Simulation summary

According to DFT (PBEsol), CsAu2Cl3 (space group Cmcm, No. 63) has a cell volume per atom of 29 Å^3/atom.